Computed values

Crystal  Symmetry  System  Method  Remark  Result
bare Al(111)  -  O atom (bonded to C, and to Al of the surface) of intact adsorbed hexafluoroacetylacetone (enol), coverage 0.91 per nm²  r2SCAN ΔSCF on r2SCAN+rVV10 geometries  its lab check passed, but had no case like this  O 1s core-level binding energy relative to E_F (calibrated against one experimental peak) 531.61 eV
pristine monoclinic ZrO₂(-111)  -  surface O atom (bonded to 3 Zr, and to Si of the adsorbate; 0.7 Å below the adsorbate-free surface's top heavy atom) beside intact adsorbed SiH2(NEt2)2, coverage 0.75 per nm²  r2SCAN+rVV10  -  minimum O–Zr bond length 2.24 Å; maximum O–Zr bond length 2.32 Å; surface–adsorbate O–Si bond length 1.72 Å
bare Ta(110)  -  ordered monolayer of C6H6O (R-OH → RO* + ½ H2, R = phenyl), 3.72 molecules per nm², 2 per cell  BEEF-vdW on rev-vdW-DF2 geometries  not checked against measurements; a ring has leant over, and binds through its carbons  ΔE_rxn per molecule (vs uncoated surface + gas, negative if favourable) -2.16 eV
zinc-blende indium monophosphide  -  P_In-P_In pair, charge -1, spin 1/2, about C1 symmetry, nucleus: In with 4 P at 2.54 to 2.66 Å, 4.39 Å from the atom with the most spin  r2SCAN on HSE06 geometries  this charge is never the stable one; the isotropic part lacks core polarization; in a test radical the isotropic part was over 25% off the all-electron value  Fermi contact hyperfine parameter a of ¹¹⁵In 306 MHz; anisotropic ¹¹⁵In hyperfine interaction constant b (A∥ = a + 2b) 7.76 MHz
H-covered Si(111) with one adatom bound to each topmost Si  -  etch step (*Si)3Si• + C2F6(g) → (*Si)3SiF + CF3(CF2)(g) (the dangling bond taking F from C2F6), 1.15 nm² cell  transition-state theory on rev-vdW-DF2//r2SCAN+rVV10  r2SCAN+rVV10 missed its lab check on barriers; semilocal DFT tends to lower or remove radicals' barriers  log10 reaction rate (s⁻¹ per free site, from gas, 1 Torr, 25 °C) -9.6; log10 reaction rate (s⁻¹ per free site, from gas, 1 Torr, 250 °C) -4.5; log10 reaction rate (s⁻¹ per free site, from gas, 1 Torr, 600 °C) -1.5; common logarithm of the rate coefficient in s⁻¹ for crossing the barrier from the adsorbed state at 25 °C -0.7; common logarithm of the rate coefficient in s⁻¹ for crossing the barrier from the adsorbed state at 250 °C 5.2
SiHF₂(a) → SiHF(a) + F(a) on the Rh(100) facet  -  -  rev-vdW-DF2  this method missed its lab check; only an estimate, as no saddle converged; a reactant or product has no intact minimum; further bonds break past the saddle  activation energy (E_a) relative to the adsorbed reactant state 0.08 eV
hafnium zirconate  Pc  La_Zr center, polar orthorhombic phase, Hf and Zr in alternate (001) planes, charge +1, spin 1, about C1 symmetry, nucleus: Zr with 7 O at 2.02 to 2.28 Å, 7.23 Å from the atom with the most spin  DD-PBE0 on HSE06 geometries  a lower, rearranged state exists; the defect's images may have set the spin's place; the isotropic part is numerically unsure by about 3 MHz; the isotropic part lacks core polarization  a_iso(⁹¹Zr) 7.43 MHz
reaction Ru(C6H6)(chd)* → Ru(chd)* + C6H6* on Al-terminated RuAl(100) precovered with 16.1 H per nm²  -  1.61 nm² cell, chd: 1,3-cyclohexadiene  RPBE//rev-vdW-DF2  DFT didn't follow the whole path; it binds differently on the clean surface; the clean surface's value is doubtful  transition-state destabilisation relative to the clean surface, both energies referenced to the gas (positive = less stable) -0.66 eV